First-principles data

RPA@r2SCAN predicts that AlCGaO in Pmm2 has an energy of mixing from Al2CO and Ga2CO in the P-4m2 structure of -3.522 meV/atom.